DFT results

LiI in Fm-3m by r2SCAN0 → highest phonon at Γ with LO-TO splitting 281 cm⁻¹, LO phonon at Γ 281 cm⁻¹